Simulation summary

PBEsol gives the band of the O-H stretch of OH bonded to Si (mixed with the O-H stretch of weakly hydrogen-bonded OH bonded to Si; the lower in wavenumber of 2 such; one mode per cell) at the reacting site before the step La-O-H* + HfCl4 → La-O-HfCl3* + HCl (earlier: LaCp3 binds at O-H and loses Cp as CpH, then H2O replaces the grafted group's Cp with OH, releasing CpH (twice)) on α-cristobalite SiO2(101) with 4.9 single silanols per nm² (1.6 nm² cell) (remark: such values missed their lab check in r2SCAN+rVV10; other bonds also changed, which the equation doesn't show) a vibrational frequency in the harmonic approximation of 3644 1/cm.